- SiPCl in P1, #1: r²SCAN+D3(BJ) computed band gap 0.92 eV